Task: estimate the HSE06 result for BaIn2 (Imma) (r²SCAN geometry, a < b < c setting).
Answer: ballistic-limit conductance per cross-sectional area, current crossing the (111) plane 0.124 ×10¹⁵ S/m²

Q: What does r2SCAN on HSE06 geometries give for the In_{Hf}–V_{O} complex in monoclinic hafnium dioxide (P21/c) (charge -2, spin 1/2, on the O site with 3 Hf at a mean 2.08 Å, about C1 symmetry, nucleus: Hf with 7 O at 2.04 to 2.26 Å, 5.8 Å from the atom with the most spin) (remark: hardly checked against measurements for such a metal; the orbital term is left out, and may be large; the isotropic part lacks core polarization)?
A: The ¹⁷⁷Hf Fermi contact hyperfine interaction is 8.70 MHz and the axial part (A∥ − A_iso)/2 of the ¹⁷⁷Hf hyperfine tensor is -0.36 MHz.

Q: What does r2SCAN+rVV10 give for layered hexagonal (held flat) GaN with Sc on 33.3% of the cation sites (clamped to the wurtzite phase's (0001) plane at +2% biaxial strain, one quasi-random Ga32Sc16N48 cell)?
A: The average Bader charge of Ga is 1.68 e, the average Bader charge of Sc is 1.89 e and the average Bader charge of N is -1.75 e.

Task: estimate the r2SCAN-D4//ωB97X-D3(BJ) result for the gas-phase dissociative ionization e⁻ + Ge(SMe)4 → Ge(SMe)3⁺ + SMe + 2 e⁻ (remark: not checked against measurements).
Answer: thermodynamic threshold energy at 0 K 9.19 eV

Task: estimate the r2SCAN result for C on As's site next to interstitial H in CuAu-I ordered InGaAs2 (P-4m2) (an ordered alloy, in its lowest form at each charge) (remark: not checked against measurements).
Answer: Ω_rel at q = 0 -10.6 Å³, dE_f/dε for biaxial strain in the (001) plane, tension positive, q = 0 22 meV/%, min ∂E_form/∂ε for uniaxial stress along tetragonal [100], tension positive, minimum taken over orientations, charge state q = 0 -17 meV/% and maximum strain derivative of the defect formation energy over orientations, uniaxial tension along [100] of the tetragonal cell, charge state 0 38 meV/%

Task: estimate the transition-state theory on optB88-vdW//r2SCAN+rVV10 result for the reaction [C2H2N3]* + Ru(tmm)(CO)3 → [C2H2N3]Ru(tmm)(CO)2* + CO (Ru(tmm)(CO)3 = tricarbonyl(trimethylenemethane)ruthenium) at a full inhibitor layer of 1,2,4-triazole (bound by triazole → C2H2N3* + ½ H2; 5.6 per nm²) on bare (100) face of TiN (at a gas pressure of 10 Pa, in a 1.78 nm² simulation cell) (remark: not checked against measurements; its electronic state is in doubt; with estimated vibrations).
Answer: Arrhenius activation energy of the surface reaction starting from the adsorbed state at 250 °C 1.07 eV, lg(k/s⁻¹) for the reaction starting from the adsorbed state, 250 °C 1.0, common logarithm of the rate coefficient for the reverse process (per second) at 250 °C 8.0 and log10 of the reactive sticking coefficient at 250 °C -10.5

Q: What does HSE06-D3(BJ)//r2SCAN+rVV10 with a ωB97M-V cluster correction give for the etch step (*Ge)(*GeH)(*Si)SiH + Cl2(g) → (*Ge)(*Si)SiHCl + *GeHCl (Cl2 breaking the Si-Ge dimer bond) on Si0.5Ge0.5(100)-(2×1) slab with every dimer atom bonded to a single H (one Si at the site coordinated before the step to H at 1.49 Å, Si at 2.36 Å and Ge at 2.40 and 2.45 Å, 1.22 nm² simulation cell) (remark: not checked against measurements; one random arrangement of the alloy)?
A: The E_ads of the reactant prior to reaction (more negative = stronger binding) is -0.15 eV and the energy change from the separated reactants to the product is -3.36 eV.

Task: estimate the rev-vdW-DF2 result for the elementary step RuOF4* + * → RuF4* + O* on Ru(0001) (remark: this method missed its lab check; the saddle has no imaginary mode on a rigid slab).
Answer: barrier height from the adsorbed reactant to the transition state 0.06 eV and E_TS − E(gas-phase reactant) -4.55 eV